Simulation summary

HSE06 run on In3GaN2SbAs in #8 finished: formation energy = 0.0 eV atom⁻¹
RPA@r2SCAN run on hexagonal NbB2 finished: formation energy = -0.7 eV atom⁻¹ [experimental value: formation enthalpy -59 kcal/mol (298 K)]
PET-OMAD-S (machine-learned potential) run on MgAs2 in #98 finished: formation energy = -0.3 eV atom⁻¹
TPSS run on Sc3Al in #221 finished: formation energy = -0.2 eV atom⁻¹
LDA run on Sr2ScSbO6 in #12 (remark: doubtful: it includes the strain energy of another functional's geometry) finished: formation energy = -3.1 eV atom⁻¹
HSE06 run on SrCa3Ge2O8 in #6 finished: formation energy = -2.4 eV atom⁻¹
PBEsol run on rhombohedral BaTiO3 finished: formation energy = -3.3 eV atom⁻¹ [experimental value: BaTiO3 (tetragonal, P4mm): formation enthalpy -1641 kJ/mol]
r2SCAN-L run on ScAlSi in #63 finished: formation energy = -0.6 eV atom⁻¹
PBEsol run on Na2PoI6 in #87 finished: formation energy = -0.8 eV atom⁻¹
SevenNet-l3i5 (machine-learned potential) run on Bi2O2S in C2/c finished: formation energy = -0.9 eV atom⁻¹
PBEsol+D3(BJ) run on CsRbNa2BrCl3 in #8 finished: formation energy = -2.2 eV atom⁻¹
r²SCAN run on Ba3PbSbSe2Br in #71 finished: formation energy = -1.7 eV atom⁻¹
PET-OMat-S (machine-learned potential) run on AgAl7 in #12 finished: formation energy = 0.0 eV atom⁻¹
PBEsol run on MnSn2 in #140 finished: formation energy = 0.0 eV atom⁻¹ [experimental value: formation enthalpy -27.4 kJ/mol (tetragonal, 298 K)]
LDA run on Ga3AlAsSb2P in #6 finished: formation energy = -0.3 eV atom⁻¹
MACE-MPA-0+D3(BJ) (machine-learned potential) run on AlPSe3 in #12 finished: formation energy = -0.4 eV atom⁻¹
TM run on SrCu4Sb2 in #166 (remark: doubtful: the cell isn't fully relaxed) finished: formation energy = -0.3 eV atom⁻¹
HSE06 run on AgCuCdSnSe2S2 in #1 finished: formation energy = -0.5 eV atom⁻¹
PBEsol run on TiRh7 in Fm-3m finished: formation energy = -0.3 eV atom⁻¹
r²SCAN run on Hg6S3Se2Te in P-4m2 finished: formation energy = -0.2 eV atom⁻¹
HSE06 run on TiRhZn in #99 finished: formation energy = -0.7 eV atom⁻¹
HSE06 run on Au2CuVTe4 in #111 finished: formation energy = -0.3 eV atom⁻¹
PBEsol run on Hf2TiGeC4 in #156 finished: formation energy = 0.0 eV atom⁻¹
PBEsol run on Mg4CdZnS6 in #10 finished: formation energy = -1.2 eV atom⁻¹
r2SCAN+rVV10 run on Sr2HfZrO6 in #6 finished: formation energy = -3.5 eV atom⁻¹
HSE06 run on Rb2PoCl6 in #87 finished: formation energy = -1.4 eV atom⁻¹
optPBE-vdW run on Ti4RuCu in P4/mmm finished: formation energy = -0.3 eV atom⁻¹
optB88-vdW run on La2Si3 in #44 finished: formation energy = -0.6 eV atom⁻¹
r2SCAN+SOC run on Ti2CN in Pmma finished: formation energy = -1.3 eV atom⁻¹
PBEsol run on TlCu3S2 in #164 finished: formation energy = -0.2 eV atom⁻¹ [experimental value: TlCu3S2 (C2/m): formation enthalpy -145.8 kJ/mol (298 K, EMF)]
PET-MAD-S 1.6 (machine-learned potential) run on TiNbSiGe in #25 (remark: doubtful: it relaxed to a cell whose proportions differ from the given one's by over 8%) finished: formation energy = -0.4 eV atom⁻¹
HSE06 run on Cr7Ge in #200 finished: formation energy = 1.0 eV atom⁻¹